Calculated properties

Crystal & Space group & Case & Functional & Remark & Result \\
\hline
IrCo & R$\bar{3}$m & ε_[0001] = -1.2%, uniaxial & optB88-vdW & - & electronic DOS in a window of about ±0.4 eV centered on the Fermi energy 1.298 states/eV per atom; largest local magnetic moment (spin contribution) 1.334 μB \\
NbW2CN2 & P3m1 & - & BLYP & - & electronic DOS in a window of about ±0.4 eV centered on the Fermi energy 0.515 states/eV per atom \\
Pd4GeSi3 & P21 & - & SCAN & - & electronic DOS in a window of about ±0.4 eV centered on the Fermi energy 0.299 states/eV per atom \\
TaNb$_{3}$Co$_{8}$ & R3m & ε_[0001] = +0.8%, uniaxial & DFT (PBE) & - & electronic DOS in a window of about ±0.4 eV centered on the Fermi energy 1.560 states/eV per atom; near-E$_{F}$ spin polarization -5.71 %; largest local magnetic moment (spin contribution) 0.255 μB; ΔE vs. the undeformed cell 0.741 meV atom⁻¹; σ (uniaxial, tension positive) 2.633 GPa \\
SnTiNb$_{2}$S$_{8}$ & P3m1 & keeping the SnZrNb$_{2}$S$_{8}$ lattice & DFT-LDA & - & electronic DOS in a window of about ±0.4 eV centered on the Fermi energy 0.396 states/eV per atom \\
IrPt$_{2}$Ni$_{5}$Si$_{8}$ & Pm & biaxial ε$_{∥}$ = +1.2%, (001) plane & DFT (PBEsol) & - & electronic DOS in a window of about ±0.4 eV centered on the Fermi energy 0.269 states/eV per atom; ΔE vs. the undeformed cell 4.221 meV atom⁻¹; avg. in-plane stress (+ = tension) 4.234 GPa \\
Ti$_{8}$CN$_{3}$ & C222 & pressurized to 4 GPa & DFT (PBE) & - & electronic DOS in a window of about ±0.4 eV centered on the Fermi energy 0.503 states/eV per atom \\
HfZrTa2W2 & Pmma & - & DFT (PBEsol) & doubtful & electronic DOS in a window of about ±0.4 eV centered on the Fermi energy 0.905 states/eV per atom \\
Si$_{2}$CGe & Cm & ε_[100] = +1.2%, uniaxial & PBE+D3(BJ) & - & electronic DOS in a window of about ±0.4 eV centered on the Fermi energy 0.169 states/eV per atom \\
Ru3O4 & I41/amd & on the lattice of Fe3O4 & DFT (PBEsol) & - & electronic DOS in a window of about ±0.4 eV centered on the Fermi energy 0.964 states/eV per atom; near-E$_{F}$ spin polarization -11.09 %; largest local magnetic moment (spin contribution) 0.267 μB \\
WHf$_{3}$Se$_{2}$Te$_{6}$ & P3m1 & - & DFT-LDA & - & electronic DOS in a window of about ±0.4 eV centered on the Fermi energy 0.433 states/eV per atom \\
Co9S8 & Fm-3m & - & TPSS & - & electronic DOS in a window of about ±0.4 eV centered on the Fermi energy 0.428 states/eV per atom \\
Hf$_{2}$WVO$_{8}$ & Cmmm & biaxial ε$_{∥}$ = +2%, (100) plane & DFT-LDA & - & electronic DOS in a window of about ±0.4 eV centered on the Fermi energy 0.518 states/eV per atom; near-E$_{F}$ spin polarization 47.45 %; largest local magnetic moment (spin contribution) 2.295 μB \\
Mn$_{3}$IrN & P$\bar{4}$m2 & - & WC & - & electronic DOS in a window of about ±0.4 eV centered on the Fermi energy 0.668 states/eV per atom; largest local magnetic moment (spin contribution) 2.502 μB \\
NbRuS4 & P21/c & at 5 GPa & DFT-LDA & - & electronic DOS in a window of about ±0.4 eV centered on the Fermi energy 0.567 states/eV per atom \\
Mn$_{3}$PtO & P$\bar{4}$m2 & - & TPSS & doubtful & electronic DOS in a window of about ±0.4 eV centered on the Fermi energy 0.715 states/eV per atom; largest local magnetic moment (spin contribution) 3.742 μB \\
LuBa$_{2}$Cu$_{3}$O$_{6}$ & P4/mmm & - & r2SCAN meta-GGA & doubtful & electronic DOS in a window of about ±0.4 eV centered on the Fermi energy 0.220 states/eV per atom \\
TiZn$_{2}$ & I4/mmm & - & DFT-LDA & - & electronic DOS in a window of about ±0.4 eV centered on the Fermi energy 0.662 states/eV per atom \\
HgSb & Pbca & - & revTPSS & - & electronic DOS in a window of about ±0.4 eV centered on the Fermi energy 0.144 states/eV per atom \\
Si$_{6}$C$_{5}$ & C2/m & - & vdW-DF-cx & - & electronic DOS in a window of about ±0.4 eV centered on the Fermi energy 0.236 states/eV per atom \\
CrNbVN3 & P-62m & - & DFT (PBEsol) & - & electronic DOS in a window of about ±0.4 eV centered on the Fermi energy 0.408 states/eV per atom; near-E$_{F}$ spin polarization 29.08 %; largest local magnetic moment (spin contribution) 0.844 μB \\
Sb$_{3}$B$_{5}$N$_{8}$ & P3m1 & keeping the Al$_{3}$B$_{5}$N$_{8}$ lattice & DFT-LDA & - & electronic DOS in a window of about ±0.4 eV centered on the Fermi energy 0.112 states/eV per atom \\
trititanium pentoxide (Ti$_{3}$O$_{5}$) & C2/m & biaxial ε$_{∥}$ = -0.5%, (100) plane & SCAN & doubtful & electronic DOS in a window of about ±0.4 eV centered on the Fermi energy 0.383 states/eV per atom \\
MoReS$_{3}$Se & Pmm2 & - & DFT-LDA & - & electronic DOS in a window of about ±0.4 eV centered on the Fermi energy 0.435 states/eV per atom \\
B$_{3}$V$_{3}$N$_{8}$ & P$\bar{6}$ & - & r2SCAN meta-GGA & doubtful & electronic DOS in a window of about ±0.4 eV centered on the Fermi energy 0.159 states/eV per atom \\
TiVO$_{4}$ & I4$_{1}$md & - & DFT (PBEsol) & - & electronic DOS in a window of about ±0.4 eV centered on the Fermi energy 0.338 states/eV per atom; near-E$_{F}$ spin polarization 79.39 %; largest local magnetic moment (spin contribution) 0.943 μB \\
Hf$_{3}$SiNb$_{2}$N$_{6}$ & P$\bar{3}$m1 & - & DFT (PBEsol) & - & electronic DOS in a window of about ±0.4 eV centered on the Fermi energy 0.334 states/eV per atom \\
TiCr$_{2}$NbO$_{8}$ & Cmmm & pressurized to 4 GPa & DFT (PBE) & - & electronic DOS in a window of about ±0.4 eV centered on the Fermi energy 0.245 states/eV per atom; near-E$_{F}$ spin polarization 99.13 %; largest local magnetic moment (spin contribution) 2.393 μB \\
PtPdSi$_{2}$ & Pmc2$_{1}$ & - & DFT (PBE) & - & electronic DOS in a window of about ±0.4 eV centered on the Fermi energy 0.271 states/eV per atom; total-energy difference E − E(ordered P21/m) 12.46 meV atom⁻¹ \\
monoclinic Nb$_{6}$C$_{5}$ & C2/m & (001) biaxial strain, ε$_{∥}$ = +2.4%, ε$_{⊥}$ = 0 & AM05 & - & electronic DOS in a window of about ±0.4 eV centered on the Fermi energy 0.360 states/eV per atom \\
HfVSSe$_{3}$ & P3m1 & - & PBE+D3(BJ) & - & electronic DOS in a window of about ±0.4 eV centered on the Fermi energy 0.435 states/eV per atom; near-E$_{F}$ spin polarization 57.20 %; largest local magnetic moment (spin contribution) 1.152 μB \\
simple cubic tin & - & - & DFT (PBE) & - & electronic DOS in a window of about ±0.4 eV centered on the Fermi energy 0.579 states/eV per atom; Γ-point frequency of the computational cell's topmost phonon branch 109.9 cm-1 \\